Compound; Symmetry; Method; Result
monoclinic Sb5Se5S2; C2/m, No. 12; r²SCAN+rVV10; heat of formation -0.2 eV per atom
orthorhombic K2SnTe2; Cmc21, No. 36; r²SCAN+rVV10; "ρ 3.95 g/cc; formation energy ΔE_cp relative to the most competing phases 48 meV per atom; cohesive energy of the solid 2.92 eV per atom"